According to r2SCAN+U and HSE06, monoclinic K2CoO2 (space group P21/c, No. 14) has a static permittivity of 6.6. According to r2SCAN+U+rVV10 and HSE06, CdI2-type VI2 (space group P-3m1, No. 164) has a static permittivity of 5.3. At the r2SCAN and HSE06 level, Li3CeBi2 (space group P-3m1) shows a static permittivity of 26.3. According to r2SCAN meta-GGA, SrMg3TiN4 (space group Cm) has a static permittivity of 15.5.